DFT results

Formula, Theory, Remark, Log10 of the desorption rate constant in s⁻¹ (200 °C), Log10 of the desorption rate constant in s⁻¹ (300 °C), Log10 of the desorption rate constant in s⁻¹ (400 °C)
Mo(110) with adsorbed MoF6, detailed balance with unit sticking on RPBE//rev-vdW-DF2, "the same calculation in rev-vdW-DF2 missed its lab check on binding energies; an adsorbed state has a lower form, perhaps behind a barrier", 0.3, 2.9, 4.6